Simulation summary

According to TASK, an O vacancy with added 2 F near the interface of SiO2 on Si0.5Ge0.5(001) strained to Si (0.3 Å into the Si0.5Ge0.5 from interface 1) (remark: one site in one model; shallow levels aren't counted) has a stable charge across the gap of Si0.5Ge0.5 of 0.00 e.